* the gas-phase dissociative electron attachment e⁻ + GaMe(OSiMe3) → GaMe + OSiMe3⁻: CCSD(T)//ωB97X-D3(BJ) (remark: not checked against measurements) thermochemical threshold E<sub>th</sub>(0 K) 0.13 eV
* Cu(111) (clean surface), surface Cu atom (bonded to 9 Cu, and to 2 C of the adsorbate; 0.2 Å above the adsorbate-free surface's top heavy atom) beside the adsorbed product of the step Et* → CH2=CH2* + H* (earlier: Et is adsorbed alone), coverage 1.14 × 10¹⁴ cm⁻²: RPBE ΔSCF on r2SCAN+rVV10 geometries (remark: the product may have lower forms) Cu 2p3/2 BE (vs. E<sub>F</sub>, one-point calibration to experiment) 932.99 eV, Cu 2p3/2 CLS relative to the substrate component 0.18 eV
* F⁻-induced Si–H bond scission in the SiGe model cluster SiH(GeH<sub>3</sub>)(OH)–H in water, 3 additional explicit H₂O, etchant at 1 mol L⁻¹, associative reaction path: LC-ωPBE-D3(BJ)/SMD//B3LYP-D4 (remark: this method missed its lab check) relative Gibbs energy of the pre-reactive complex (25 °C, separated reactants as zero) 15.2 kJ/mol, Gibbs free energy of the first intermediate (adduct) relative to the separated reactants at 25 °C 36.7 kJ/mol, ΔG of the second intermediate vs. separated reactants (bond broken, new group bound to the center, 25 °C) 87.3 kJ/mol, Gibbs free energy of TS3 (2 H transfers) relative to the separated reactants at 25 °C 89.8 kJ/mol, relative free energy of the product complex (PC) at 25 °C, with the sum of the isolated reactants set to zero -35.9 kJ/mol
* gas-phase dissociative electron attachment e⁻ + Ni(OH)(iPr-amd) → Ni(iPr-amd) + OH⁻, iPr-amd: N,N'-diisopropylacetamidinato: r2SCAN-D4//ωB97X-D3(BJ) (remark: not checked against measurements) thermochemical threshold E<sub>th</sub>(0 K) 2.48 eV
* amorphous InGaZnO_x (In/Ga/Zn molar ratio 2/3/1), O atom (bonded to 2 In, 1 Ga and 1 Zn; to 1 In, 1 Ga and 1 Zn without the defect; 3.40 Å from the defect) at an O vacancy with one H 2.9 Å away (charge -1; as H on metal; the missing O was bonded to 2 In and 2 Ga; the metals nearest to the vacant site are Zn at 0.9 Å, In at 2.2 Å, In at 2.4 Å, Ga at 2.6 Å and Zn at 3.4 Å): DFT (r2SCAN) (remark: not checked against measurements; a learned potential made the glass; metals trap two of the electrons, and in HSE06 such forms are almost never as stable as charge +1; without the cell's charged background, about 0.2 eV higher per unit of positive charge; with the core hole its sign may differ) O 1s XPS binding energy shift (initial-state approximation) referenced to the mean of all O sites in the defect-free film -0.07 eV, initial-state O 1s core-level binding energy shift relative to the same atom in the defect-free structure 0.00 eV
* amorphous In-Zn oxide (In:Zn = 1:1), O atom (of those within 4 Å) whose 1s level changes most at an O vacancy (charge 0): HSE06 ΔSCF on r2SCAN geometries (remark: not checked against measurements; a learned potential made the glass; some sites may ionize in a larger cell; some sites aren't minima in HSE06; some sites include a lasting rearrangement of the glass) mean O 1s core-level binding-energy shift over 25 sites (relative to the O mean in the defect-free film) -0.05 eV, shift in O 1s core-electron binding energy (ΔCEBE) from the O average of the film without defects, minimum of 25 sites -0.54 eV, highest of 25 site-resolved oxygen 1s binding-energy shifts, with the oxygen mean in the defect-free film taken as zero 0.70 eV, 1σ scatter in ΔE<sub>B</sub>(O 1s) over 25 sites 0.29 eV, O 1s core-level binding energy shift relative to the O average in the defect-free film, averaged over the 10 sites bonded to 2 In and 2 Zn -0.04 eV, O 1s core-level binding energy shift relative to the O average in the defect-free film, averaged over the 3 sites bonded to 3 In and 1 Zn 0.03 eV
* Si(111) surface, reconstructed (2×2) with adatoms and rest atoms and initially bare, after adsorbing 2.0 HCl per square nanometre, 1.53 nm² supercell: r2SCAN+rVV10 (remark: a rebuilt layer, which a real surface needn't reach) total number of ruptured back bonds in the cell 6
* Cl atom loss from gaseous BCl<sub>2</sub>(NC<sub>4</sub>H<sub>8</sub>) to form BCl(NC<sub>4</sub>H<sub>8</sub>), ligand: pyrrolidino: r2SCAN-D4//ωB97X-D3(BJ) (remark: not checked against measurements) dissociation energy at 0 K 5.06 eV
* zircon-type hafnium(IV) silicate, Cu atom occupying a Hf lattice site (CuHf), charge +1, spin 2, about C1 symmetry, nucleus: Cu with 5 O at 1.93 to 2.06 Å, part of the defect and with the most spin: PBEsol on HSE06 geometries (remark: a lower, rearranged state exists) net unpaired spin inside the atomic Voronoi polyhedron 0.942 electrons
* bare Mo<sub>2</sub>N(001) in its β phase, ordered monolayer of the carboxylic acid C9H18O2 (R-COOH → RCOO* + ½ H2, R = octyl): r2SCAN+rVV10 on rev-vdW-DF2 geometries (remark: not checked against measurements; r2SCAN+rVV10's magnetism here may be an artefact; the uncoated surface has a lower, rebuilt form; a small difference, which magnifies errors) differential reaction energy per molecule from 3.69 to 5.54 molecules/nm² (negative = favorable) -3.5 eV
* gaseous PdCl2(PMe3), name: dichloro(trimethylphosphine)palladium: G0W0@ωB97X-D3(BJ)//ωB97X-D3(BJ) (remark: not checked against measurements) ionisation energy of occupied level 7, counted from the highest, degenerate levels grouped 11.7 eV, ionisation energy of occupied level 8, counted from the highest, degenerate levels grouped 12.1 eV, ionisation energy of occupied level 9, counted from the highest, degenerate levels grouped 12.6 eV, ionisation energy of occupied level 10, counted from the highest, degenerate levels grouped 13.0 eV, ionisation energy of occupied level 11, counted from the highest, degenerate levels grouped 13.2 eV, ionisation energy of occupied level 12, counted from the highest, degenerate levels grouped 13.4 eV
* reaction Mo(CH3NCH2)(N(CH3)2)3* → Mo(N(CH3)2)3* + CH3NCH2* on Si-terminated Mo5Si3(110): r2SCAN+rVV10//rev-vdW-DF2 (remark: this method puts whole depositions too far uphill) reaction energy with each species adsorbed separately -1.44 eV
* GaAs [F-43m], Sb on As's site at the perfect screw dislocation, Burgers vector 1/2⟨110⟩, line along ⟨110⟩, core structure: glide set, reconstructed with a double period, one defect per 16.0 Å of line: DFT (r2SCAN) (remark: this method missed its lab check in Si) defect–dislocation binding energy at E<sub>F</sub> = E<sub>V</sub> + 0.14 eV, positive for attraction 0.35 eV, defect–dislocation binding energy at E<sub>F</sub> = E<sub>V</sub> + 0.79 eV, positive for attraction 0.35 eV
* single-layer SnSe<sub>2</sub> stacked on polar single-layer CuBiP<sub>2</sub>Se<sub>6</sub>, √3×√3-on-1×1 heterostructure, rotation angle θ = 30°, misfit strain in the polar layer, which is polarized away from the SnSe<sub>2</sub> on its Cu-free side: rev-vdW-DF2 (remark: not checked against measurements) VBM relative to the vacuum level above -6.141 eV, E<sub>C</sub> − E<sub>vac</sub>,top -5.386 eV
* Janus monolayer Si<sub>2</sub>SSe of SnS type with Si–S in the top sublayer and Si–Se in the bottom sublayer, polar input structure, geometry optimized: HSE06 on r2SCAN+rVV10 geometries (remark: not checked against measurements; another form is lower than the polar one) 2D electric polarization in the plane of the sheet 620 pC/m, vacuum-to-vacuum electrostatic potential step (top minus bottom) -0.022 V, effective charge from the dipole moment per metal atom divided by its polar displacement 4.0 e
* polar orthorhombic HfO<sub>2</sub> (space group Pca2_1) with compensating V_O on 1.56% of O sites and Y on 6.25% of cation sites, the dopants filling adjacent cation planes normal to the b axis in turn, σ = 0, Hf<sub>30</sub>Y<sub>2</sub>O<sub>63</sub> simulation cell, monodomain, direction 1 = longest axis, direction 3 = +P defined from the fluorite structure: DFT (r2SCAN) (remark: not checked against measurements) piezoelectric constant e<sub>33</sub> -1.40 C/m², piezoelectric constant e<sub>31</sub> -1.81 C/m², piezoelectric constant e<sub>32</sub> -1.53 C/m², piezoelectric constant e<sub>15</sub> -0.30 C/m², piezoelectric constant e<sub>24</sub> 0.57 C/m²
* an α-In2Se3-type monolayer of Ga2S3, at +4% biaxial strain, in a form with both metals fourfold, on the polar form's lattice: DFT (r2SCAN) (remark: not checked against measurements) energy measured from that of the polar configuration -13.82 meV per 5-atom cell
* elemental rhodium (Rh) [Fm-3m], randomly distributed Nb_Rh substitutional defects, defect-to-lattice-site ratio 12.0:100: DFT (PBEsol) typical Nb–Nb NN distance 2.94 Å, typical nearest-neighbor distance from Nb to Rh 2.61 Å, typical Rh–Rh NN distance 2.66 Å
* titanium disilicide (TiSi<sub>2</sub>) [Fddd], randomly distributed Pt_Ti substitutional defects, 9% of Ti sites, equivalent to 2.9 per 100 total lattice sites: DFT (PBEsol) smallest nearest-neighbour separation between platinum atoms 3.38 Å, minimum Pt–Ti nearest-neighbor distance 3.05 Å, minimum Pt–Si nearest-neighbor distance 2.48 Å, smallest nearest-neighbour separation between titanium atoms 3.13 Å, minimum Ti–Si nearest-neighbor distance 2.48 Å, smallest nearest-neighbour separation between silicon atoms 2.43 Å
* m-hafnium(IV) oxide, Si atom occupying a Hf lattice site neighboring a Ca atom occupying a Hf lattice site (SiHf–CaHf), defect charge of -2: DFT (r2SCAN) (remark: such values missed their lab check, which had only other elements) initial-state shift in Hf 4f core-electron binding energy (ΔCEBE) from its perfect-crystal value, for a single atom 3.8 Å from the defect center -0.81 eV, initial-state shift in Hf 4f core-electron binding energy (ΔCEBE) from its perfect-crystal value, for a single atom 4.5 Å from the defect center -0.37 eV
* W [Pm-3n], Fe migration by the vacancy mechanism, on W's site, paired with a vacancy of W: RPBE on r2SCAN geometries (remark: not checked against measurements) migration barrier in all three dimensions 2.79 eV, energy of the highest solute–vacancy exchange transition state above the lowest-energy solute–vacancy pair 2.27 eV, solute–vacancy binding enthalpy at 0 K (positive when the pair is bound) 0.05 eV
* gaseous Ir(acac)(CO), name: (acetylacetonato)(carbonyl)iridium: G0W0@ωB97X-D3(BJ)//ωB97X-D3(BJ) (remark: not checked against measurements) ionisation energy of occupied level 19, counted from the highest, degenerate levels grouped 17.3 eV, ionisation energy of occupied level 20, counted from the highest, degenerate levels grouped 18.0 eV, ionisation energy of occupied level 21, counted from the highest, degenerate levels grouped 18.9 eV, ionisation energy of occupied level 22, counted from the highest, degenerate levels grouped 19.8 eV, ionisation energy of occupied level 23, counted from the highest, degenerate levels grouped 23.0 eV, ionisation energy of occupied level 24, counted from the highest, degenerate levels grouped 24.3 eV
* molybdenite (moly disulfide) [P6<sub>3</sub>/mmc], Re atom occupying a Mo lattice site neighboring a C atom occupying a S lattice site (ReMo–CS), 2H stacking, cell parameters taken from experiment, defect charge -1: DFT (r2SCAN) (remark: such values missed their lab check, which had only other elements) ΔE<sub>B</sub>(S 2p) relative to the perfect crystal (initial state, mean of 2 atoms 4.0 Å from the defect centre) -0.51 eV, initial-state shift in Mo 3d core-electron binding energy (ΔCEBE) from its perfect-crystal value, for a single atom 4.1 Å from the defect center -0.39 eV, ΔE<sub>B</sub>(S 2p) relative to the perfect crystal (initial state, mean of 2 atoms 4.4 Å from the defect centre) -0.46 eV
* CH3 adsorbed on Al-terminated γ-TiAl(110) precovered with 3.7 CH3CH(CH3)O per nm², supercell area of 1.37 nm²: rev-vdW-DF2 (remark: the search may have missed a lower arrangement of the layer) nearest surface Al distance from adsorbate C 2.03 Å, carbon–hydrogen bond length in the adsorbate 1.10 Å
* Ge-Ge bond cleavage in GeH<sub>2</sub>(GeH<sub>3</sub>)-GeH<sub>3</sub> (a cluster model of germanium) by HF<sub>2</sub>⁻ in aqueous solution, adduct-free direct pathway, 1 M etchant, 2 added explicit waters: ωB97M-V/SMD//B3LYP-D4 (remark: this method missed its lab check; a lower path may exist; ωB97M-V's barriers for Ge and SiGe are far above those from measured etch rates) ΔG‡ at 25 °C (maximum rise in G from the reactants or any prior minimum) 145.7 kJ/mol, log10 of the Eyring rate constant per bond (s⁻¹) at 25 °C and 1 M etchant -12.7, log k<sub>2</sub> (Eyring, per bond, k<sub>2</sub> in M⁻¹ s⁻¹, 25 °C, infinite dilution) -12.7
* cyclo[CH<sub>2</sub>CH<sub>2</sub>CH<sub>2</sub>CHCH]* + * → cyclo[CH<sub>2</sub>CH<sub>2</sub>CHCHCH]* + H* on Si-terminated ZrSi<sub>2</sub>(021), Miller indices referred to axes with c < a < b: RPBE//rev-vdW-DF2 (remark: not checked against measurements) reaction energy with each species adsorbed separately 0.19 eV
* wurtzite GaN [P63mc], S on N's site next to a vacancy of Ga, charge -1, spin 1/2, about C1 symmetry, nucleus: Ga with 4 N at 1.93 to 1.95 Å, 1.93 Å from the atom with the most spin: PBEsol on HSE06 geometries (remark: the isotropic part lacks core polarization) ⁶⁹Ga isotropic hyperfine coupling -79.8 MHz, b(⁶⁹Ga) (axial hf term, A∥ = a + 2b) 1.18 MHz
* cobalt disilicide (CoSi<sub>2</sub>) [Fm-3m], single additional Ar atom, occupying a Co site after displacing its Co atom: PBEsol + defect scattering theory (remark: not checked against measurements; less reliable, as a host atom has left its site; probably only metastable against splitting into two defects) dilute-limit defect resistivity per at.% 25.3 μΩ cm per at.%
* Be-substituted Ge (Fd-3m, dopant site fraction 3.12%, dopant density 1.4×10²¹ cm⁻³), regularly spaced neutral dopants, constrained to the pristine r2SCAN cell, no SO coupling, CBM assigned to the L point: HSE06 on r2SCAN geometries (remark: not checked against measurements) VBM position above E<sub>F</sub> 0.746 eV, conduction band edge energy measured from the Fermi level 1.380 eV
* protolytic elimination of H<sub>2</sub> from SiHI<sub>2</sub>OCH<sub>3</sub> + CH<sub>3</sub>OH to form SiI<sub>2</sub>(OCH<sub>3</sub>)<sub>2</sub> in the gas phase: ωB97M-V//ωB97X-D3(BJ) Eckart transmission coefficient for the highest-energy transition state at 100 °C 5.1, Eckart transmission coefficient for the highest-energy transition state at 200 °C 2.5, Eckart transmission coefficient for the highest-energy transition state at 300 °C 1.8, Eckart transmission coefficient for the highest-energy transition state at 400 °C 1.5
* amorphous In-Zn mixed oxide with a molar In-to-Zn ratio of 1:3, In atom (bonded to 5 O; 3.45 Å from the defect) at an O vacancy with one H 2.5 Å away (charge -1; as H on metal; the missing O was bonded to 1 In and 3 Zn; the metals nearest to the vacant site are Zn at 1.5 Å, Zn at 1.7 Å, In at 2.1 Å, Zn at 2.1 Å and Zn at 3.1 Å): DFT (r2SCAN) (remark: such values missed their lab check, which had only other elements; a learned potential made the glass; it may ionize in a larger cell; metals trap two of the electrons, and in HSE06 such forms are almost never as stable as charge +1) nuclear quadrupole interaction constant C_Q(¹¹⁵In) 196 MHz, asymmetry parameter η of the electric field gradient tensor 0.58
* zinc blende indium arsenide [F-43m, No. 216], bromine substitutional on arsenic, charge +2, no free-carrier scattering, 1e20 defects/cm³: HSE06 (partly with r2SCAN force constants) + T-matrix and Boltzmann transport (remark: the same calculation in r2SCAN missed its lab check on dopants that give free carriers; the defect's scattering is probably a little low) average phonon-defect scattering rate at 0.5 THz due to force-constant changes only 0.16 ns⁻¹, average phonon-defect scattering rate at 1 THz due to force-constant changes only 5.6 ns⁻¹, average phonon-defect scattering rate at 1.5 THz due to force-constant changes only 43 ns⁻¹, average phonon-defect scattering rate at 2 THz due to force-constant changes only 42 ns⁻¹